Simulation summary

At the DD-RSH-CAM level, W_Al in normal spinel magnesium aluminate shows a 300 K emission peak width (FWHM) for capture of a CBM electron by the +2 charge state of 0.85 eV.

According to DD-RSH-CAM, Pb_Al in InAl3P4 in P-43m, no. 215 (chemically ordered alloy) (remark: this method missed its lab check on levels) has a full width at half maximum of the emission band at room temperature for hole capture at charge 0 of 0.31 eV.

According to DD-RSH-CAM, Sn on Cd's site in Mg3CdTe4 in P-43m (an ordered alloy) has a 300 K emission peak width (FWHM) for capture of a CBM electron by the +1 charge state of 0.37 eV.

At the DD-RSH-CAM level, Pb_Al in Ga7AlAs8 in F-43m, no. 216 (chemically ordered alloy) (remark: this method missed its lab check on levels) shows a full width at half maximum of the emission band at room temperature for hole capture at charge 0 of 0.22 eV.

According to HSE06 hybrid DFT, K_Ga in α-gallium oxide has a 300 K emission peak width (FWHM) for capture of a CBM electron by the -1 charge state of 0.79 eV.

According to HSE06 hybrid DFT, Pt_i in cubic strontium titanate in Pm-3m, no. 221 (remark: a lower state may be missing; this method missed its lab check on levels) has a 300 K emission peak width (FWHM) for capture of a CBM electron by the +3 charge state of 0.70 eV.

According to HSE06 hybrid DFT, Ce_Dy in C-type dysprosium oxide (at the 8a Wyckoff position with 6 O nearest neighbours, average distance 2.28 Å) (remark: not checked against measurements) has a full width at half maximum of the emission band at room temperature for hole capture at charge 0 of 0.71 eV.

At the HSE06 hybrid DFT level, Pb_Al in ScAl7N8 in Cm, no. 8 (atomically ordered alloy, substitution at the 2a Wyckoff site, 4 neighbouring N atoms, average site–N distance 1.91 Å) (remark: a charge may not be stable; this method missed its lab check on levels) shows a full width at half maximum of the emission band at room temperature for hole capture at charge 0 of 0.62 eV.